DFT results

ScNbSn [P4/nmm] by MACE-MPA-0 (machine-learned potential) (remark: doubtful: the cell is unstable against strain in DFT) → elastic constant C11 113.0 GPa, elastic constant C12 117.0 GPa, elastic constant C13 38.75 GPa, elastic constant C33 126.3 GPa, elastic constant C44 34.77 GPa
LaLuCN₂O₂ [P3m1] by SevenNet-l3i5 (machine-learned potential) → bulk modulus 114 GPa
LaSi₂TaO₈ [I4̄m2] by r²SCAN (remark: without LO-TO splitting) → top optical phonon 1053 cm-1
LuNi₄Al [F4̄3m] by GGA-PBEsol → Drude plasma energy (mean over directions) 3.626 eV, resistivity times mean free path, ρλ (mean over directions) 10.78 10⁻¹⁶ Ω m², Poisson's ratio (Hill average) 0.339, longitudinal speed of sound in a polycrystal 5.133 km/s, transverse speed of sound in a polycrystal 2.533 km/s, elastic Debye temperature 360.7 K
HgZn₃S₂Se₂ [Pm], [100] axis strained uniaxially by +2% by SOGGA → computed smallest direct gap 0.722 eV
LiScAlBiO₆ [R3], [11̄00] axis strained uniaxially by -1.5% by DD-r2SCANH → computed smallest direct gap 3.555 eV
Sn₂ZrS₃Se₃ [P3m1], 2 GPa by PET-OMAD-S+D3(BJ) (machine-learned potential) → lowest optical phonon at the zone centre (negative if imaginary) 33.62 cm⁻¹
MgTa₃B₈ [P6/mmm] by r2SCAN+SOC → volume 9.2 Å³/atom
In₃Ga₅P₂As₆ [R3m] by GW (G0W0@r2SCAN) → computed smallest direct gap 0.790 eV
GeGaAsS [P3m1] by PET-OMAD-S+D3(BJ) (machine-learned potential) → shear modulus (Hill average) 29.06 GPa, Young's modulus (Hill average) 70.72 GPa, elastic constant C11 119.0 GPa, elastic constant C12 26.43 GPa, elastic constant C13 19.04 GPa, elastic constant C33 46.56 GPa
SiSSe [I2₁2₁2₁] by r²SCAN → shear modulus (Hill average) 19.71 GPa, Young's modulus (Hill average) 47.68 GPa, Poisson's ratio (Hill average) 0.209, longitudinal speed of sound in a polycrystal 4.121 km/s, transverse speed of sound in a polycrystal 2.498 km/s
Ba₂Ni₂SnSbGe₄ [Amm2] by PBEsol+DMFT → largest lasting moment of a d shell in the paramagnet 0.027 μB, largest instantaneous moment of a d shell 0.969 μB, mass enhancement of the quasiparticles 1.084
TlSiP [R3m], on the lattice of AlSiP by TASK → computed band gap 0.49 eV
Zn2SnPbSb4 [I-4], at 6 GPa by PET-OMat-S (machine-learned potential) → lowest optical phonon at the zone centre (negative if imaginary) 18.37 cm⁻¹
In₃Al₂AsSb₄ [R3m] by AM05 → computed band gap 0.00 eV
CaHfCu₂ [P4/mmm] by PET-OMat-S (machine-learned potential) (remark: without LO-TO splitting) → top optical phonon 189 cm-1